{"formula": "V_O–H pair near the orthorhombic HfO2(100)/amorphous SiO2 heterointerface", "case": "0.3 Å into the orthorhombic HfO2 from interface 1", "xc": "HISS", "remark": "one site in one model; the passivant doesn't stay bonded at the defect; its depth differs with its charge; not checked against measurements", "H binding energy at fixed charge state q = +2 (free-atom reference, positive = bound) [eV]": 0.85, "H binding energy at fixed charge state q = 0 (free-atom reference, positive = bound) [eV]": 1.64, "binding energy (positive if bound) relative to a free H atom (Fermi level at the VBM of orthorhombic HfO2) [eV]": 6.54, "binding energy (positive if bound) relative to a free H atom (Fermi level at mid-gap of orthorhombic HfO2) [eV]": 3.08}
{"formula": "C on Ga's site with added H near the interface of Si3N4 on the polar faces of GaN", "case": "5.7 Å into the GaN from interface 1, the Ga face, (0001), of GaN against Si3N4", "xc": "r²SCAN", "remark": "one site in one model; not checked against measurements", "H binding energy at fixed charge state q = 0 (free-atom reference, positive = bound) [eV]": 3.42, "H binding energy relative to the gas-phase atom (positive when bound, electron chemical potential at the GaN CBM) [eV]": 3.26}